Simulation summary

α-NbO2 (I41/a), neutral H interstitial, 48-atom cell, O-rich
functional: r²SCAN+D3(BJ)-ATM
formation energy: 0.89 eV